Computed values

According to HSE06+D3(BJ), NbSn3Se6Te2 in P3m1 (remark: doubtful: it includes the strain energy of another functional's geometry) has an energy of formation of -0.24 eV/atom.
At the PET-OMat-S (machine-learned potential) level, LaNiCu2 in R3m shows a bulk modulus of 78 GPa.
At the PBEsol+DMFT level, HfMn2As2 in #139 ((110) plane strained biaxially by +1%) shows a largest lasting moment of a d shell in the paramagnet of 0.493 μB, a largest instantaneous moment of a d shell of 1.953 μB and a mass enhancement of the quasiparticles of 1.517.
According to HSE06, Cd3Sn2Se2Te3 in #12 has a theoretical band gap of 0.00 eV.
At the PBEsol level, CaFeOTe in P21/m (-1% biaxial strain in the (001) plane) shows a largest spin moment on one atom of 3.103 μB, an energy relative to the unstrained cell of 1.830 meV/atom and a mean in-plane stress, positive in tension of -1.429 GPa.
According to GW (G₀W₀@HSE06), AgCdPS4 in #82 (cell parameters taken from NaCdPS4) has a theoretical smallest direct gap of 3.709 eV.
According to SevenNet-0+D3(BJ) (machine-learned potential), NaTaO2 in #194 has an energy of formation of -2.32 eV/atom.
According to vdW-DF-cx, SrNiIn in #62 (cell parameters taken from SrPtIn) has a theoretical band gap of 0.00 eV.
According to r2SCAN, Fe2Si in #189 has a reflectance at 589 nm of 59.55 %, a refractive index at 589 nm of 3.086 and a refractive index at 193 nm of 2.049.
At the MACE-MPA-0 (machine-learned potential) level, VPtGa in #63 (-3% axial strain in the [010] direction) shows a volume of 14.5 Å³/atom.
At the r2SCAN level, Nb3Pt in #223 (cell parameters taken from Hf3Pt) shows a mean distance to the nearest neighbour of 2.769 Å and a mean distance from the Nb site to its 14 nearest neighbours of 3.126 Å.
At the HSE06 level, HfTaSnS6 in Cm shows a density of states within about 0.2 eV of the Fermi level of 0.196 states/eV per atom.
According to PBEsol, Mn3AsCl2Br in #6 ((010) plane strained biaxially by -1.5%) has a net moment of 2.06 μB/atom.
At the LDA level, Pb2SnS3 in #59 (remark: doubtful: it includes the strain energy of another functional's geometry) shows an energy of formation of -0.55 eV/atom.
According to HSE06, Al5InSb2As4 in #156 has a theoretical smallest direct gap of 1.262 eV and a median energy of the optical transitions of 4.645 eV.
According to HSE06, β-MoB (-0.8% axial strain in the [010] direction) has an energy relative to the unstrained cell of 1.065 meV/atom and a uniaxial stress, positive in tension of -3.898 GPa.
According to WC, K3BSb2 in C2/c has a mean electron mass of 0.71 m_e.
At the HSE12 level, Mn3Sn in Pm-3n (remark: not the ground state) shows a theoretical band gap of 0.00 eV. Experimentally, Mn3Sn (P63/mmc) has a band gap of 0 eV (a metal, no gap).
According to r2SCAN, Sc5RhPd4 in #123 ((100) plane strained biaxially by -1%) has a volume of 17.5 Å³/atom.
According to r2SCAN, TaFeGa5 in #123 ((001) plane strained biaxially by -2.25%) has an energy relative to the unstrained cell of 9.738 meV/atom and a mean in-plane stress, positive in tension of -4.853 GPa.
At the HSE06 level, Be2ZnCd5S8 in C2 (on the lattice of Be2Mg5ZnS8) shows a theoretical band gap of 3.10 eV.
At the r2SCAN level, Sc4ZrFe5 in #123 shows a spin polarisation near the Fermi level of -59.54 % and a largest spin moment on one atom of 2.720 μB.
According to MGGAC, C4H24Cl2N8NiO8Se4 in #2 (cell parameters taken from C4H24Cl2N8NiO8S4) has a largest spin moment on one atom of 1.649 μB.
At the GFN1-xTB (tight binding) level, Ti2HfVN4 in #160 ((0001) plane strained biaxially by +3%) (remark: doubtful: it relaxed to a cell whose proportions differ from the given one's by over 8%) shows an energy relative to the unstrained cell of 24.02 meV/atom and a mean in-plane stress, positive in tension of 12.87 GPa.
At the PBEsol level, IrCu2Ni in I4/mmm (-1.6% biaxial strain in the (100) plane) shows a net moment of 0.20 μB/atom.
According to SG4, Ti2Ta3V3 in Immm has a volume of 15.7 Å³/atom.
According to PET-MAD-S 1.6 (machine-learned potential), MgZnSe2 in P-6m2 has a bulk modulus of 56 GPa.
According to r2SCAN, Cu2SO3 in P21/c (+0.8% biaxial strain in the (010) plane) has a lattice constant a of 4.275 Å, a lattice constant b of 7.228 Å, a lattice constant c of 9.554 Å, a density of 4.979 g/cm³, a mean distance to the nearest neighbour of 1.707 Å and a shortest distance from S to its first shell of neighbours of 1.520 Å.
According to SevenNet-l3i5 (machine-learned potential), PdAu4Ag in #216 has a volume of 19.1 Å³/atom.
According to WC, In3AlNSb3 in #156 (cell parameters taken from In3AlNAs3) has a theoretical band gap of 0.00 eV.
According to r2SCAN, Co2NiCu3Sn2 in #6 (+0.5% axial strain in the [001] direction) has a density of states within about 0.2 eV of the Fermi level of 0.545 states/eV per atom, a spin polarisation near the Fermi level of -29.98 % and a largest spin moment on one atom of 1.603 μB.
According to r2SCAN, YCuGa in C2/m (on the lattice of YAgGa) has a bulk modulus of 52 GPa.